| Formula | System | Method | Remark | Quadrupole coupling C_Q of ¹⁷O [MHz] | Field-gradient asymmetry η |
|---|---|---|---|---|---|
| amorphous InGaZnO4 of low density (5.53 g/cm³) | O atom (bonded to 1 In, 2 Ga and 1 Zn at 1.92 to 2.28 Å), defect-free, quenched sample 2 | r2SCAN meta-GGA | such values missed their lab check; a learned potential made the glass | 2.05 | 0.72 |